AuAl [P4/nmm], neutral Au vacancy, 32-atom cell, Al-rich
functional: MACE-MPA-0 (machine-learned potential)
formation energy: 0.5 eV

Hf4Zr2C3N3 [#25], neutral N vacancy (VN) (site 2 of 3), 24-atom cell, from the pure elements
functional: LDA
remark: doubtful: it includes the strain energy of another functional's geometry
formation energy: 4.4 eV

SrRh2P2 [I4/mmm], neutral Sr vacancy, 25-atom cell, from the pure elements
functional: r2SCAN
formation energy: 2.6 eV

MgPb3S2Se2 [#25], neutral Pb vacancy (VPb) (site 1 of 3), 32-atom cell, from the pure elements
functional: SevenNet-0 (machine-learned potential)
formation energy: 1.7 eV

wurtzite aluminum arsenide [#186], neutral As vacancy (VAs), 48-atom cell, As-rich
functional: TPSS
remark: doubtful: it includes the strain energy of another functional's geometry
formation energy: 4.1 eV

Mo2Se3Te [#160], neutral Se vacancy (VSe) (site 3 of 3), 24-atom cell, from the pure elements
functional: HSE06
remark: doubtful: it includes the strain energy of another functional's geometry
formation energy: 3.4 eV

TiSnS4 [#156], neutral Sn vacancy (VSn) (site 2 of 2), 36-atom cell, from the pure elements
functional: PET-OMat-S+D3(BJ) (machine-learned potential)
formation energy: 5.8 eV

BaHfAs2 [#194], neutral Ba vacancy (VBa), 32-atom cell, from the pure elements
functional: BEEF-vdW
remark: doubtful: it includes the strain energy of another functional's geometry
formation energy: 3.1 eV

VZn2Ga [P4/mmm], neutral Ga vacancy, 32-atom cell, from the pure elements
functional: PET-OMat-S (machine-learned potential)
formation energy: 1.6 eV

lithium titanium pyrophosphate [#4], neutral Ti vacancy (VTi), 44-atom cell, from the pure elements
functional: r²SCAN+rVV10
remark: doubtful: a label or description may not fit the structure that was computed
formation energy: 5.0 eV

Ca2Ir2GaSi [#99], neutral Ir-on-Ca antisite (IrCa) (8-fold site), 24-atom cell, from the pure elements
functional: SevenNet-l3i5 (machine-learned potential)
formation energy: 3.0 eV

AgAlO2 [I-42d], neutral Ag interstitial, 32-atom cell, from the pure elements
functional: AM05
remark: doubtful: it includes the strain energy of another functional's geometry
formation energy: 3.0 eV

InPb2I5 [#69], neutral I-on-Pb antisite (IPb) (site 2 of 2), 32-atom cell, from the pure elements
functional: MS0
remark: doubtful: it includes the strain energy of another functional's geometry
formation energy: 2.9 eV

Fe7Co [#47], neutral Fe vacancy (VFe) (site 1 of 5), 32-atom cell, Co-rich
functional: r²SCAN+rVV10
remark: doubtful: it includes the strain energy of another functional's geometry
formation energy: 2.0 eV

IrAgCu6 [#123], neutral Cu-on-Ag antisite (CuAg), 32-atom cell, from the pure elements
functional: HSE06
remark: doubtful: it includes the strain energy of another functional's geometry
formation energy: -0.3 eV

nickel diantimonide [#205], neutral interstitial B (B_i), 24-atom cell, Ni-rich
functional: AM05
remark: doubtful: it includes the strain energy of another functional's geometry
formation energy: 1.5 eV